Computed values

crystal  space group  method  result
Nd3BeCrS7  #173  r²SCAN  magnetic ordering temperature in the mean-field approximation with 4f moments omitted 170 K; paramagnetic Curie temperature θ_p with 4f moments omitted -142 K
Sm3MnGaS7  P63  r²SCAN  magnetic ordering temperature in the mean-field approximation with 4f moments omitted 342 K; magnon bandwidth W 35 meV; maximum magnon velocity 17 km s⁻¹